{"formula": "Bi₂BaO₄", "sg": "C2/m, No. 12", "xc": "r²SCAN+D3(BJ)-ATM", "atomic volume [Å³ per atom]": 19}
{"formula": "CrVNb₄C₂N₄", "sg": "Cm, No. 8", "xc": "optB86b-vdW", "mean density of states in a window of roughly ±0.4 eV centred on E_F [states/eV per atom]": 0.412}
{"formula": "Ti₃C₂Ge", "sg": "P6₃/mmc, No. 194", "case": "biaxial ε_∥ = -0.8%, (0001) plane", "xc": "SevenNet-l3i5 (machine-learned potential)", "E_strained − E_unstrained [meV/atom]": 1.841, "average of the two in-plane principal stresses (tension taken as positive) [GPa]": -3.028}
{"formula": "In₂Ni₃Ge", "sg": "P6/mmm, No. 191", "case": "biaxially strained by -2.4% in the (112̄0) plane, cell otherwise fixed", "xc": "PBEsol", "mean density of states in a window of roughly ±0.2 eV centred on E_F [states/eV per atom]": 0.534, "E_strained − E_unstrained [meV/atom]": 17.66, "average of the two in-plane principal stresses (tension taken as positive) [GPa]": -7.899}
{"formula": "NiCo₃Rh₂Ti₂", "sg": "Fmmm, No. 69", "case": "uniaxial strain ∥ [001]: +1.2%", "xc": "r2SCAN", "distance from Co to its farthest first-shell neighbor [Å]": 2.607, "average transverse strain [%]": -0.380}
{"formula": "ZnSr₂Ba", "sg": "P4/mmm, No. 123", "xc": "BLYP", "atomic volume [Å³ per atom]": 46}
{"formula": "HfBaAs₂", "sg": "R3̄m, No. 166", "xc": "AM05", "mean density of states in a window of roughly ±0.2 eV centred on E_F [states/eV per atom]": 0.185, "average v_F [10⁵ m/s]": 5.519}
{"formula": "Al₆BAs₇", "sg": "R3m, No. 160", "xc": "PBEsol", "single-crystal elastic constant C13 [GPa]": 41.11, "single-crystal elastic constant C33 [GPa]": 160.1, "single-crystal elastic constant C44 [GPa]": 36.62, "ν_H": 0.271, "calculated Vickers hardness (empirical relation) [GPa]": 6.196, "longitudinal wave velocity of the polycrystalline aggregate [km/s]": 5.835}